Computed values

1. NaLiCuPS<sub>4</sub> (I-4, tetragonal): DFT-LDA relative permittivity ε<sub>r</sub> (electronic contribution, averaged over directions) 5.915, n<sub>∞</sub> (orientational average) 2.432
2. CdAsO2Cl (P21/m): r²SCAN relative permittivity ε<sub>r</sub> (electronic contribution, averaged over directions) 4.079, n<sub>∞</sub> (orientational average) 2.020
3. Ga3AlP4 (I-42m): r2SCAN+D4 relative permittivity ε<sub>r</sub> (electronic contribution, averaged over directions) 8.775, n<sub>∞</sub> (orientational average) 2.962
4. Cu2SiS2Te (Imm2), at 8 GPa: r²SCAN (remark: doubtful) relative permittivity ε<sub>r</sub> (electronic contribution, averaged over directions) 9.041, n<sub>∞</sub> (orientational average) 3.007
5. strontium niobium fluoride (SrNbF<sub>7</sub>) (P2<sub>1</sub>/m, monoclinic): r2SCAN+D3(BJ)-ATM relative permittivity ε<sub>r</sub> (electronic contribution, averaged over directions) 2.490, n<sub>∞</sub> (orientational average) 1.578
6. cesium sodium antimonide (CsNa<sub>2</sub>Sb) (Fm-3m, cubic): GGA-PBEsol (remark: doubtful) relative permittivity ε<sub>r</sub> (electronic contribution, averaged over directions) 9.897, n<sub>∞</sub> (orientational average) 3.146
7. ordered SrAl<sub>0.5</sub>Ga<sub>1.5</sub>S<sub>2</sub>Se<sub>2</sub> (Pm, monoclinic): GGA-PBEsol relative permittivity ε<sub>r</sub> (electronic contribution, averaged over directions) 5.894, n<sub>∞</sub> (orientational average) 2.428
8. rhombohedral Ag3AuTe2 (R32): GGA-PBEsol (remark: doubtful) relative permittivity ε<sub>r</sub> (electronic contribution, averaged over directions) 13.76, n<sub>∞</sub> (orientational average) 3.709
9. Cs2Na2Mg4SbAs3 (I4mm): GGA-PBEsol (remark: doubtful) relative permittivity ε<sub>r</sub> (electronic contribution, averaged over directions) 7.549, n<sub>∞</sub> (orientational average) 2.748
10. tetragonal PbGa2MgN4 (I-42m, tetragonal), on the lattice of MgGa2SnN4: GGA-PBEsol (remark: doubtful) relative permittivity ε<sub>r</sub> (electronic contribution, averaged over directions) 7.863, n<sub>∞</sub> (orientational average) 2.804
11. ordered Na<sub>0.5</sub>Li<sub>1.5</sub>BF<sub>5</sub> (C2/m, monoclinic): r²SCAN relative permittivity ε<sub>r</sub> (electronic contribution, averaged over directions) 1.806, n<sub>∞</sub> (orientational average) 1.344
12. Mg<sub>6</sub>SO<sub>3</sub>Se<sub>2</sub> (P1, triclinic): r2SCAN+D3(BJ)-ATM relative permittivity ε<sub>r</sub> (electronic contribution, averaged over directions) 3.966, n<sub>∞</sub> (orientational average) 1.992
13. NaLuPoTe (R3m, rhombohedral), SL with (m, n) = (1, 1): GGA-PBEsol relative permittivity ε<sub>r</sub> (electronic contribution, averaged over directions) 8.671, n<sub>∞</sub> (orientational average) 2.945
14. BaCdOPo (P6<sub>3</sub>mc, hexagonal), +0.75% biaxial strain parallel to (10-10): GGA-PBEsol (remark: doubtful) relative permittivity ε<sub>r</sub> (electronic contribution, averaged over directions) 7.742, n<sub>∞</sub> (orientational average) 2.783
15. BaInBi intermetallic (P3m1, trigonal): AK13 (remark: doubtful) relative permittivity ε<sub>r</sub> (electronic contribution, averaged over directions) 19.40, n<sub>∞</sub> (orientational average) 4.405
16. ordered Mg<sub>0.75</sub>Cd<sub>0.25</sub>O (P3m1, trigonal): GGA-PBEsol (remark: doubtful) relative permittivity ε<sub>r</sub> (electronic contribution, averaged over directions) 3.766, n<sub>∞</sub> (orientational average) 1.940